With r2SCAN+U, we obtain for CaTi11O20 (P-1, #2) a me* at 10° from b of 4.9 m₀ and an effective electron mass at 11° to the ab-plane normal of 14 m₀. Calculations on SbO2F (Pnna, #52) with DFT (r2SCAN) yield a me* along a of 0.43 m₀, an electron m* (∥ c) of 0.46 m₀ and a b-axis electron effective mass of 0.57 m₀.